{"formula": "Hf2N (dihafnium nitride)", "sg": "P-3m1, #164", "case": "(01-12) face", "xc": "DFT-r2SCAN", "surface energy [J/m²]": 2.22}
{"formula": "AcPdGaSi2", "sg": "I4mm", "case": "(101) surface", "xc": "DFT-r2SCAN", "surface energy [J/m²]": 1.09}